Calculated properties

compound; symmetry; functional; result
AlF5Na2; Cmcm, No. 63; r2SCAN; "occupation n_3p per Al atom 0.5; occupied Al 3p band center relative to the valence band maximum -2.83 eV; occupation n_2p per F atom 5.7; occupied F 2p band center relative to the valence band maximum -1.44 eV"
Pd8AlSi2; C2/m; r2SCAN; "occupation n_4d per Pd atom 9.3; centre of gravity of the occupied Pd 4d states with respect to the Fermi energy -3.19 eV; occupation n_3p per Al atom 2.1; centre of gravity of the occupied Al 3p states with respect to the Fermi energy -3.42 eV; occupation n_3p per Si atom 2.6; centre of gravity of the occupied Si 3p states with respect to the Fermi energy -4.64 eV"
Am2Ce3O10; C2/m, No. 12; r2SCAN; "occupation n_5d per Ce atom 1.3; occupied Ce 5d band center relative to the valence band maximum -3.51 eV; occupation n_4f per Ce atom 0.9; occupied Ce 4f band center relative to the valence band maximum -1.90 eV; occupation n_6d per Am atom 1.3; occupied Am 6d band center relative to the valence band maximum -3.55 eV"
GaI6NaPb2; R3, No. 146; r2SCAN+rVV10; "occupation n_5p per I atom 5.3; occupied I 5p band center relative to the valence band maximum -2.06 eV"
Ag8BiSe6; R-3, No. 148; r2SCAN; "occupation n_4d per Ag atom 9.8; centre of gravity of the occupied Ag 4d states with respect to the Fermi energy -3.84 eV; occupation n_6s per Bi atom 1.9; centre of gravity of the occupied Bi 6s states with respect to the Fermi energy -10.40 eV; occupation n_6p per Bi atom 2.3; occupation n_4p per Se atom 4.7"
Ba2O6ScTe; Fm-3m, No. 225; r2SCAN; "occupation n_5p per Te atom 1.5; centre of gravity of the occupied Te 5p states with respect to the Fermi energy -7.38 eV; occupation n_2p per O atom 5.0; centre of gravity of the occupied O 2p states with respect to the Fermi energy -4.42 eV"
SeSi3Te3Y8; R-3m, No. 166; r2SCAN+rVV10; "occupation n_5p per Te atom 4.5; centre of gravity of the occupied Te 5p states with respect to the Fermi energy -3.91 eV; occupation n_4p per Se atom 4.7; centre of gravity of the occupied Se 4p states with respect to the Fermi energy -4.55 eV"
CoOs(NH3)6(SCN)6; P-1; r2SCAN+rVV10; "occupation n_3d per Co atom 7.4; occupied Co 3d band center relative to the valence band maximum -2.20 eV; occupation n_5d per Os atom 6.7; occupied Os 5d band center relative to the valence band maximum -2.44 eV; occupation n_2p per C atom 2.1; occupied C 2p band center relative to the valence band maximum -4.96 eV"